DFT results

crystal	symmetry	case	method	remark	result
α-cristobalite SiO2(101) with 4.9 single silanols per nm²	-	reaction O-H* + BF3 → O-BF2* + HF (first ligand exchange), 1.63 nm² cell	rev-vdW-DF2//r2SCAN+rVV10	r2SCAN+rVV10 missed its lab check on barriers	activation barrier (from the adsorbed state) 0.57 eV; transition-state energy (relative to the separated reactants) -0.01 eV; reverse barrier (from the adsorbed products) 0.52 eV; overall barrier (largest rise from any state to a later one, desorption included) 0.59 eV
monoclinic HfO2	P21/c	S on O's site next to S on O's site, charge +1, spin 1/2, on the O site with 3 Hf at a mean 2.08 Å and the O site with 3 Hf at a mean 2.08 Å, about C1 symmetry, nucleus: O with 4 Hf at 2.14 to 2.26 Å, 2.97 Å from the atom with the most spin	hybrid DFT (HSE06)	this charge is never the stable one	principal ¹⁷O hyperfine value (smallest in size) -7.14 MHz; principal ¹⁷O hyperfine value (middle in size) -7.17 MHz; principal ¹⁷O hyperfine value (largest in size) -14.6 MHz; core-polarization part of the isotropic ¹⁷O hyperfine coupling 1.84 MHz